| Crystal | Symmetry | Case | Functional | Remark | Result |
|---|---|---|---|---|---|
| ordered Cd$_{0.8}$Zn$_{0.2}$S$_{0.2}$Te$_{0.2}$Se$_{0.6}$ | C2 | +0.8% [010] uniaxial strain | DFT-PBEsol | - | E$_{strain}$ 0.139 meV per atom; axial stress under uniaxial loading (tensile positive) 0.238 GPa |
| iridium trioxide | R$\bar{3}$c | +2% biaxial (11$\bar{2}$0) strain at constant perpendicular cell length | MACE-MPA-0 (machine-learned potential) | - | E$_{strain}$ 6.885 meV per atom; average in-plane stress (tensile positive) 4.594 GPa |
| InAlO3 | R3c | -3% biaxial strain in the (10-10) plane, other dimensions held | DFT-r2SCAN | - | E$_{strain}$ 26.06 meV per atom; average in-plane stress (tensile positive) -14.54 GPa |
| PtI2Br | C2/c | -1% biaxial strain in the (001) plane | DFT-PBEsol | doubtful: it relaxed to a cell whose proportions differ from the given one's by over 8% | E$_{strain}$ 0.683 meV per atom; average in-plane stress (tensile positive) -0.314 GPa |
| Al$_{2}$Ga$_{3}$AsNP$_{3}$ | C222$_{1}$ | ε$_{biax}$ = +1% in the (001) plane | DFT-r2SCAN | - | E$_{strain}$ 1.875 meV per atom; average in-plane stress (tensile positive) 1.550 GPa |
| CsCl-type cobalt monosilicide | - | +1.6% [001] uniaxial strain | SevenNet-l3i5 (machine-learned potential) | - | E$_{strain}$ -0.638 meV per atom; axial stress under uniaxial loading (tensile positive) -1.259 GPa |
| Ni$_{3}$Pd$_{2}$GeSi$_{3}$ | Amm2 | shear strain of +3.6% between the [010] and [100] directions | PET-OMat-S (machine-learned potential) | - | E$_{strain}$ 2.651 meV per atom; shear stress 1.769 GPa |
| LaO6Sr2W | #12 | -0.5% biaxial strain in the (001) plane | CHGNet 0.3.0 (machine-learned potential) | - | E$_{strain}$ 0.254 meV per atom; average in-plane stress (tensile positive) -0.520 GPa |
| nine-layer rhombohedral barium ruthenate | - | ε$_{biax}$ = +2% in the (0001) plane | SevenNet-0 (machine-learned potential) | - | E$_{strain}$ 5.937 meV per atom; average in-plane stress (tensile positive) 3.222 GPa |
| Be$_{2}$F$_{3}$I | Cm | +0.5% [010] uniaxial strain | rev-vdW-DF2 | - | E$_{strain}$ 0.091 meV per atom; axial stress under uniaxial loading (tensile positive) 0.511 GPa |
| NiLa$_{2}$Sb | Pnma | -1% [001] uniaxial strain | PET-OMat-S (machine-learned potential) | - | E$_{strain}$ 0.390 meV per atom; axial stress under uniaxial loading (tensile positive) -0.443 GPa |
| Al$_{5}$B$_{2}$P$_{2}$As$_{5}$ | R3m | ε$_{biax}$ = +1% in the (0001) plane | MACE-MPA-0 (machine-learned potential) | - | E$_{strain}$ 1.948 meV per atom; average in-plane stress (tensile positive) 1.576 GPa |